| Crystal | Symmetry | Case | Method | Computed E_g [eV] | expt. |
|---|---|---|---|---|---|
| HfSrP₂ | R3̄m | - | mBEEF | 0.00 | - |
| Cu₄K₄Se₃S | Imm2 | - | DFT-PBEsol | 0.21 | - |
| HgCs₂SiSe₄ | I4̄2m | - | PBEsol+D3 | 1.88 | - |
| Zn₃Mg₂STe₄ | R3m | - | DFT-HSE06 | 1.61 | - |
| Ca4TaSbN6 | C2 | - | DFT-HSE06 | 2.50 | - |
| Ca₂Cs₂AsSb | P4mm | - | DFT-PBEsol | 1.63 | - |
| Li3TaSe2Te2 | Cmm2 | -0.75% uniaxial strain along [010] | DFT-HSE06 | 2.81 | - |
| LaCsSeTe | R3m | - | MS-B86bl | 2.12 | - |
| AlAs | - | - | LC-ωPBE | 6.25 | band gap = 2.16 eV (approximate) |
| Ni₂YCaAs₂ | P3̄m1 | - | DFT (LDA) | 0.00 | - |
| Sc₃As₂S | P3̄m1 | - | HSE12 | 0.00 | - |
| Zn₃Mg₂S₃Te₂ | R3m | - | revPBE0 | 1.99 | - |